Calculated properties

Within a search for surface states (r2SCAN), TiSnO4 (Cmmm) (face: (1 0 0)) is found to have a calculated energy range of the band gap covered by surface states of 0.43 eV, a calculated extension of filled surface states into the gap from the valence band edge of 0.43 eV and a calculated extension of empty surface states into the gap from the conduction band edge of 0.00 eV.
orthorhombic Ti3GeO8 (Immm) was studied in a search for surface states (r2SCAN) (remark: may differ on a face or cut of like energy), where its calculated energy range of the band gap covered by surface states equals 0.16 eV, its calculated extension of filled surface states into the gap from the valence band edge equals 0.00 eV and its calculated extension of empty surface states into the gap from the conduction band edge equals 0.16 eV.
Within a search for surface states (r2SCAN), Ag2MgSiSe4 (Pc) is found to have a calculated energy range of the band gap covered by surface states of 0.21 eV, a calculated extension of filled surface states into the gap from the valence band edge of 0.21 eV and a calculated extension of empty surface states into the gap from the conduction band edge of 0.00 eV.
barite-type lead sulphate (face: (0 0 1)) was studied in a search for surface states (r2SCAN), where its calculated energy range of the band gap covered by surface states equals 0.16 eV, its calculated extension of filled surface states into the gap from the valence band edge equals 0.16 eV and its calculated extension of empty surface states into the gap from the conduction band edge equals 0.00 eV.
Within a search for surface states (r2SCAN), orthorhombic CuLaBaSe3 (Pnma) (face: (0 0 1)) is found to have a calculated energy range of the band gap covered by surface states of 0.24 eV, a calculated extension of filled surface states into the gap from the valence band edge of 0.17 eV and a calculated extension of empty surface states into the gap from the conduction band edge of 0.06 eV.
Within a search for surface states (r2SCAN), beta-distrontium silicate (face: (0 0 1), atoms: as cut) is found to have a calculated energy range of the band gap covered by surface states of 2.65 eV, a calculated extension of filled surface states into the gap from the valence band edge of 0.47 eV and a calculated extension of empty surface states into the gap from the conduction band edge of 2.18 eV.
Within a search for surface states (r2SCAN), rhombohedral Th3AsN3 (R3m) is found to have a calculated energy range of the band gap covered by surface states of 0.14 eV, a calculated extension of filled surface states into the gap from the valence band edge of 0.01 eV and a calculated extension of empty surface states into the gap from the conduction band edge of 0.13 eV.
lutetium orthoaluminate perovskite (face: (1 2 1)) was studied in a search for surface states (r2SCAN), where its calculated energy range of the band gap covered by surface states equals 2.42 eV, its calculated extension of filled surface states into the gap from the valence band edge equals 0.81 eV and its calculated extension of empty surface states into the gap from the conduction band edge equals 1.61 eV.
orthorhombic calcium titanium trioxide (face: (0 1 0), atoms: as cut) was studied in a search for surface states (r2SCAN), where its calculated energy range of the band gap covered by surface states equals 1.25 eV, its calculated extension of filled surface states into the gap from the valence band edge equals 1.24 eV and its calculated extension of empty surface states into the gap from the conduction band edge equals 0.01 eV.
Within a search for surface states (r2SCAN), Bi2Mg4O9 (P-3c1) (face: (0 0 1), atoms: as cut) is found to have a calculated energy range of the band gap covered by surface states of 0.37 eV, a calculated extension of filled surface states into the gap from the valence band edge of 0.12 eV and a calculated extension of empty surface states into the gap from the conduction band edge of 0.25 eV.